DFT results

Q: What does LDA give for the (331) surface plane of full-Heusler Pd₂HfIn?
A: The E_surf is 1.78 J/m^2.

Q: What does r²SCAN+rVV10 give for the (110) surface plane of Rb₅CuO₂S in P4/mmm?
A: The E_surf is 0.40 J/m^2.

Q: What does r2SCAN give for the (110) surface plane of HfIr₃ in Pm-3m?
A: The E_surf is 2.96 J/m^2.

Q: What does r²SCAN+rVV10 give for the (01-12) surface plane of Nb₈Fe in R-3?
A: The E_surf is 2.77 J/m^2.

Q: What does r2SCAN give for the (01-12) surface plane of Cs₂LiGa₃F₁₂ in R-3m?
A: The E_surf is 0.46 J/m^2.

Q: What does r²SCAN+D4 give for the (0001) surface of Sc2SbI2 in R-3m?
A: The E_surf is 0.09 J/m^2.

Task: estimate the r2SCAN result for the (210) surface plane of cubic ZrOS.
Answer: E_surf 1.06 J/m^2

Task: estimate the r2SCAN result for the (001) surface of AgRuO4 in I41/a.
Answer: E_surf 0.27 J/m^2